First-principles data

According to PBEsol, the band of the Si-O stretch of O bonded to Mo and Si (mixed with the Mo-O stretch of O bonded to Mo and Si; one mode per cell) at the reacting site after the step O-MoCl3(OH)* + H2O → O-MoCl2(OH)2* + HCl (earlier: MoCl5 binds at O-H and loses Cl as HCl, then H2O replaces the grafted group's Cl with OH, releasing HCl) on α-cristobalite SiO₂(101) surface with 4.9 single silanol groups per nm² (1.6 nm² supercell) (remark: not checked against measurements; the product may have lower forms) has an infrared intensity per cell for polarization perpendicular to the surface of 380 km/mol.